Computed values

With r2SCAN, we obtain for N_S (next to 4 Sc and 2 Sn) in Sc2SnS4 (space group P4/mmm, #123) (25% N) an electronic DOS in a window of about ±0.4 eV centered on the Fermi energy of 0.112 states/eV per atom.
Calculations on TiTaSb (space group I4/mmm) with PBEsol+DMFT yield a maximum dynamically screened moment of a d shell in the paramagnetic state of 0.238 μ_B, a largest unscreened (instantaneous) d-shell local moment of 1.691 μ_B and a mass enhancement factor of 1.228.
Calculations on CsZnInCl6 (space group P312) with PET-OMat-S (machine-learned potential) yield a lowest zone-centre optic mode frequency (negative when imaginary) of 40.95 cm⁻¹.
Calculations on ScZr3Sn2 (space group P-4m2, #115) with LDA yield an electronic DOS in a window of about ±0.4 eV centered on the Fermi energy of 0.914 states/eV per atom.
With AM05, we obtain for V_Nb^{0} (next to 2 Nb and 6 Ru) in Nb2Ru (space group P-3m1, #164) (54-atom cell) an electronic DOS in a window of about ±0.4 eV centered on the Fermi energy of 0.638 states/eV per atom.
Calculations on CuAlSTe (space group I212121) with HSE06 yield a calculated largest eigenvalue gap in the neighborhood of the Fermi level of 1.796 eV and a calculated ε(lowest unoccupied) − ε(highest occupied) of 1.796 eV.
With r2SCAN, we obtain for Si_Ti (8-fold site) in Ti5Sn3 (space group P6_3/mcm, #193) (1 in 20) an electronic DOS in a window of about ±0.4 eV centered on the Fermi energy of 0.825 states/eV per atom.
Calculations on the (100) Cs2MgBr4 surface (space group I4/mmm, #139) (10.7 Å film) with r2SCAN+SOC yield a VBM depth below vacuum of 5.61 eV.
Calculations on V_Ba^{0} in BaZn3Ga (space group I4mm, #107) (25-atom cell) with HSE12s yield an electronic DOS in a window of about ±0.4 eV centered on the Fermi energy of 0.459 states/eV per atom.
Calculations on Ti substituting for Ta in KNaLaTaO5 (space group P4/nmm) (1 in 4) with HSE06 yield an a-axis length of 5.776 Å, a unit cell dimension c of 8.351 Å, an average distance from the dopant site to its 5 nearest neighbors of 1.887 Å and a change in average atomic volume of -0.467 %.
Calculations on Te_Ta in trirutile-type nickel tantalate (1 in 8) with PBEsol (remark: doubtful: the moment doesn't fit the electron count, so bands are partly filled on this k-mesh) yield a net magnetic moment of the simulation cell (spin only) of 7.667 μ_B and a largest local magnetic moment (spin contribution) of 1.550 μ_B.
With r2SCAN, we obtain for a neutral Mg-on-Sc antisite (8-fold site) in Mg5Sc3 (space group I4/mmm) (32-atom cell) an avg. 1NN radial relaxation around the defect (+ outward, − inward) of -0.044 Å and a largest atomic shift in the host crystal of 0.044 Å.
Calculations on the (001) surface of MgGaAs (space group C2) (15.0 Å film) with HSE06 yield a calculated energy band gap of 0.00 eV.
Calculations on BaGe7As3P9 (space group P1, #1) with SCAN+rVV10 (remark: doubtful: it includes the strain energy of another functional's geometry) yield a formation energy of -0.20 eV/atom.
With HSE06, we obtain for F_O (next to 1 Cu and 1 Mo) in cupric molybdate-III (space group P-1, #2) (1 in 16) (remark: not the ground state; doubtful) a calculated largest eigenvalue gap in the neighborhood of the Fermi level of 1.819 eV.
With r2SCAN, we obtain for Al_Ga in HfCoNiGa (space group F-43m, #216) (1 in 8) an a-axis length of 6.045 Å, an average distance from the dopant site to its 8 nearest neighbors of 2.603 Å and a change in average atomic volume of 0.113 %.